Computed values

crystal  space group  method  CBM effective mass [m0]
Rb₂Te₅  #12  r2SCAN+rVV10  0.22
K₂BaCeBr₈  #47  r2SCAN+rVV10  18.00
Tl₂UGeSe₄  #10  r2SCAN+rVV10  6.10
BaPdHfSe3  Cmcm  r²SCAN  0.57
Ba₃PbSn₂O₉  #164  r²SCAN  0.13
BaPr₂FeS₅  #140  r²SCAN  4.80
Rb₂Ag₂ZrS₄  #21  r2SCAN+rVV10  0.43
spinel Y₂CdSe₄  -  r2SCAN+rVV10  0.22
RaAl₂As₂O₇  #155  r²SCAN  1.80
CaYb(CN₂)I₂  #8  r2SCAN+rVV10  0.82
Ac₂TeSF₂  #164  r²SCAN  0.38
NaAsS₂  #14  r²SCAN  0.62